First-principles data

We ran PET-MAD-S 1.6 (machine-learned potential) on AgTeF6 (space group Fm-3m) (+0.8% biaxial strain in the (111) plane) and found that its strain energy is 0.044 meV per atom and its ⟨σ∥⟩ (tension positive) is 0.061 GPa.

We ran PET-OMAD-S (machine-learned potential) on monoclinic WP2 (sheared by +1.8% between the [100] and [010] axes) and found that its strain energy is 1.485 meV per atom and its shear component of the stress tensor is 1.836 GPa.

When In6NP4As (space group R3) (-1% biaxial strain in the (0001) plane) is calculated with r²SCAN, the strain energy is 2.332 meV per atom and the ⟨σ∥⟩ (tension positive) is -1.578 GPa.

When calcium magnesium arsenide (CaMg5As4) (space group P-3m1) (ε_biax = -4.5% in the (10-10) plane, all other strains zero) is calculated with PBEsol, the strain energy is 38.67 meV per atom and the ⟨σ∥⟩ (tension positive) is -6.941 GPa.